First-principles data

| Compound | Symmetry | System | Method | Remark | Result |
|---|---|---|---|---|---|
| diamond cubic Si | Fd-3m | Au on Si's site next to interstitial vanadium (V, which isn't a vacancy), net spin 1 μB at charge +1 and 2 μB at charge 0 | DD-r2SCAN | may be a broken-symmetry spin state; such values missed their lab check | photon energy of vertical emission on electron capture at charge +1, if radiative 0.81 eV; vertical photoionization energy for electron emission from charge state 0 0.92 eV; vertical emission energy for radiative capture of a hole by the defect in charge state 0 0.22 eV; vertical excitation energy from the VBM to the defect level, initial charge state +1 0.33 eV |
| wurtzite aluminium nitride | - | substitutional Mo on the Al site, net spin 4 μB at charge -1 and 5 μB at charge -2 | DD-r2SCAN | such values missed their lab check | photon energy of vertical emission on electron capture at charge -1, if radiative 0.11 eV; vertical photoionization energy for electron emission from charge state -2 2.05 eV; vertical emission energy for radiative capture of a hole by the defect in charge state -2 4.60 eV; vertical excitation energy from the VBM to the defect level, initial charge state -1 6.54 eV |
| MgO | Fm-3m | C on O's site, net spin 3 μB at charge +1 and 2 μB at charge 0 | r2SCAN | such energies were too low in their lab check | photon energy of vertical emission on electron capture at charge +1, if radiative 2.71 eV; vertical photoionization energy for electron emission from charge state 0 4.95 eV; vertical emission energy for radiative capture of a hole by the defect in charge state 0 0.74 eV; vertical excitation energy from the VBM to the defect level, initial charge state +1 2.98 eV |
| alpha-quartz silicon(IV) oxide | - | vacant O site paired with substitutional Al on the Si site, net spin 1 μB at charge 0 and 0 μB at charge -1 | HISS | one charge is never the lowest (negative U); such values missed their lab check | photon energy of vertical emission on electron capture at charge 0, if radiative 2.33 eV; vertical photoionization energy for electron emission from charge state -1 6.53 eV; vertical emission energy for radiative capture of a hole by the defect in charge state -1 2.44 eV; vertical excitation energy from the VBM to the defect level, initial charge state 0 6.64 eV |
| 3C-carborundum | - | substitutional Au on the Si site, net spin 3 μB at charge 0 and 2 μB at charge -1 | DD-r2SCAN | the spin is unsure; such values missed their lab check | photon energy of vertical emission on electron capture at charge 0, if radiative 0.52 eV; vertical photoionization energy for electron emission from charge state -1 1.03 eV; vertical emission energy for radiative capture of a hole by the defect in charge state -1 1.57 eV; vertical excitation energy from the VBM to the defect level, initial charge state 0 2.09 eV |
| zinc blende gallium monoarsenide | F-43m | vacant As site paired with substitutional Zn on the Ga site, net spin 0 μB at charge +2 and 1 μB at charge +1 | HSE06 | one charge is never the lowest (negative U); such energies were too low in their lab check | photon energy of vertical emission on electron capture at charge +2, if radiative 0.46 eV; vertical excitation energy from the VBM to the defect level, initial charge state +2 0.89 eV |
| sapphire (aluminium oxide) | - | H interstitial defect paired with substitutional Hf on the Al site, net spin 0 μB at charge +2 and 1 μB at charge +1, in a metastable form at charge +2 | HSE06 | one charge is never the lowest (negative U); the pair isn't bound at some charges; such energies were too low in their lab check | photon energy of vertical emission on electron capture at charge +2, if radiative 0.87 eV; vertical photoionization energy for electron emission from charge state +1 7.70 eV; vertical emission energy for radiative capture of a hole by the defect in charge state +1 0.41 eV; vertical excitation energy from the VBM to the defect level, initial charge state +2 7.25 eV |
| monoclinic zirconium oxide | - | substitutional Pb on the Zr site, net spin 1 μB at charge -1 and 0 μB at charge -2 | r2SCAN | one charge is never the lowest (negative U); the host also self-traps holes; such energies were too low in their lab check | vertical emission energy for radiative capture of a hole by the defect in charge state -2 1.34 eV; vertical excitation energy from the VBM to the defect level, initial charge state -1 3.13 eV |
| C | Fd-3m | Be on C's site next to a vacancy of C, net spin 1 μB at charge -1 and 2 μB at charge -2 | r2SCAN | such energies were too low in their lab check | photon energy of vertical emission on electron capture at charge -1, if radiative 1.92 eV; vertical photoionization energy for electron emission from charge state -2 2.13 eV; vertical emission energy for radiative capture of a hole by the defect in charge state -2 2.23 eV; vertical excitation energy from the VBM to the defect level, initial charge state -1 2.44 eV |
| rutile TiO2 | P42/mnm | Pt on Ti's site, net spin 2 μB at charge +2 and 1 μB at charge +1 | HISS | the spin is unsure; depends on the cell's size; such values missed their lab check | photon energy of vertical emission on electron capture at charge +2, if radiative 2.07 eV |
| bixbyite In2O3 | Ia-3 | Na on In's site, on the In site with 6 O neighbours at a mean 2.19 Å, net spin 1 μB at charge +1 and 0 μB at charge 0 | HSE06 | the same atoms are lower as another defect; such energies were too low in their lab check | photon energy of vertical emission on electron capture at charge +1, if radiative 1.01 eV |
| ordered Hf0.5Zr0.5O2 | Pc | N interstitial defect, net spin 0 μB at charge +5 and 1 μB at charge +4, in a metastable form at charge +5 | r2SCAN | one charge is never the lowest (negative U); an unsure charge correction; one charge would lose its carrier to a band; a lower structure may be missing; such energies were too low in their lab check | photon energy of vertical emission on electron capture at charge +5, if radiative 3.42 eV |
| 2H-MoS2 | P63/mmc | F on S's site, net spin 0 μB at charge +1 and 1 μB at charge 0 | HSE06 | such energies were too low in their lab check | photon energy of vertical emission on electron capture at charge +1, if radiative 0.48 eV; vertical photoionization energy for electron emission from charge state 0 1.23 eV; vertical emission energy for radiative capture of a hole by the defect in charge state 0 0.11 eV; vertical excitation energy from the VBM to the defect level, initial charge state +1 0.85 eV |
| wurtzite gallium mononitride | - | substitutional Li on the Ga site paired with substitutional Al on the Ga site, net spin 2 μB at charge 0 and 1 μB at charge -1 | HSE06 | such energies were too low in their lab check | photon energy of vertical emission on electron capture at charge 0, if radiative 1.96 eV; vertical excitation energy from the VBM to the defect level, initial charge state 0 1.26 eV |
| beta-trisilicon tetranitride | P63/m | Si-on-N antisite paired with substitutional Mg on the Si site, on the N site with 3 Si neighbours at a mean 1.73 Å, net spin 1 μB at charge +2 and 0 μB at charge +1, in a metastable form at charge +2 | r2SCAN | such energies were too low in their lab check | photon energy of vertical emission on electron capture at charge +2, if radiative 2.87 eV; vertical excitation energy from the VBM to the defect level, initial charge state +2 2.12 eV |
| tetragonal rutile tin(IV) oxide | - | substitutional Zn on the Sn site, net spin 1 μB at charge -1 and 0 μB at charge -2 | r2SCAN | such energies were too low in their lab check | photon energy of vertical emission on electron capture at charge -1, if radiative 0.59 eV; vertical excitation energy from the VBM to the defect level, initial charge state -1 1.18 eV |
| tetragonal strontium titanium oxide | I4/mcm | substitutional Ni on the Ti site, net spin 1 μB at charge -1 and 2 μB at charge -2 | HISS | one charge is never the lowest (negative U); a lower electronic state was found; depends on the cell's size; may include a distortion of the host itself; such values missed their lab check | photon energy of vertical emission on electron capture at charge -1, if radiative 1.55 eV; vertical excitation energy from the VBM to the defect level, initial charge state -1 2.50 eV |
| monoclinic hafnium dioxide | - | W interstitial defect, net spin 1 μB at charge +1 and 0 μB at charge 0 | HSE06 | the spin is unsure; such energies were too low in their lab check | photon energy of vertical emission on electron capture at charge +1, if radiative 0.45 eV; vertical photoionization energy for electron emission from charge state 0 2.16 eV |
| hexagonal lanthanum(III) oxide | - | substitutional Sr on the La site, net spin 1 μB at charge 0 and 0 μB at charge -1 | HISS | the same atoms are lower as another defect; such values missed their lab check | photon energy of vertical emission on electron capture at charge 0, if radiative 3.70 eV |
| cuprite dicopper oxide | - | substitutional Cl on the O site, net spin 1 μB at charge 0 and 0 μB at charge -1, in a metastable form at charge -1 | DD-r2SCAN | it has rearranged away from the named sites; one charge is never the lowest (negative U); such values missed their lab check | photon energy of vertical emission on electron capture at charge 0, if radiative 0.47 eV; vertical photoionization energy for electron emission from charge state -1 0.98 eV; vertical emission energy for radiative capture of a hole by the defect in charge state -1 1.16 eV; vertical excitation energy from the VBM to the defect level, initial charge state 0 1.68 eV |
| cubic gallium monophosphide | - | substitutional Ge on the P site, net spin 1 μB at charge 0 and 0 μB at charge -1 | HSE06 | such energies were too low in their lab check | photon energy of vertical emission on electron capture at charge 0, if radiative 1.76 eV; vertical excitation energy from the VBM to the defect level, initial charge state 0 0.50 eV |
| indium gallium zinc oxide | P2/m | Zn-on-Ga antisite paired with substitutional Sn on the Ga site, with its cations ordered, net spin 1 μB at charge +1 and 0 μB at charge 0 | HISS | such values missed their lab check | photon energy of vertical emission on electron capture at charge +1, if radiative 1.94 eV; vertical excitation energy from the VBM to the defect level, initial charge state +1 2.11 eV |
| monoclinic gallia | - | vacant O site paired with substitutional Ti on the Ga site, on the Ga site with 6 O neighbours at a mean 2.00 Å and the O site with 3 Ga neighbours at a mean 1.87 Å, net spin 1 μB at charge +2 and 0 μB at charge +1, in a metastable form at charge +2 | HISS | one charge is never the lowest (negative U); the pair isn't bound at some charges; the host also self-traps holes; such values missed their lab check | vertical emission energy for radiative capture of a hole by the defect in charge state +1 0.90 eV; vertical excitation energy from the VBM to the defect level, initial charge state +2 3.90 eV |
| hafnon (hafnium(IV) silicate) | - | substitutional N on the O site, net spin 0 μB at charge +5 and 1 μB at charge +4, in a metastable form at charge +4 | HSE06 | it has rearranged away from the named sites; the same atoms are lower as another defect; a lower electronic state was found; an unsure charge correction; such energies were too low in their lab check | photon energy of vertical emission on electron capture at charge +5, if radiative 4.65 eV; vertical excitation energy from the VBM to the defect level, initial charge state +5 2.59 eV |